formula  symmetry  system  theory  ionization potential (IP) [eV]
GST225 (Ge₂Sb₂Te₅)  Cm  (010) surface, film thickness 12.0 Å  r²SCAN  4.64
MnGeCl₆  R3  two-dimensional structure, 2L  LDA  6.12